Computed values

Compound & Space group & Case & Theory & Remark & Smallest-magnitude principal component of A(²⁷Al) [MHz] & Principal ²⁷Al hyperfine coupling of second-largest magnitude [MHz] & Principal ²⁷Al hyperfine coupling of largest magnitude [MHz] \\
\hline
wurtzite aluminium nitride & P6$_3$mc & pair made of beryllium on the aluminum site and carbon on the nitrogen site, charge +1, spin 1/2, about Cs symmetry, nucleus: Al with 3 N at 1.85 to 1.91 Å and 1 C at 2.23 Å, 2.23 Å from the atom with the most spin, mean of 2 alike & HSE06 & this charge is never the stable one; the isotropic part lacks core polarization & 44.9 & 45.6 & 76.1 \\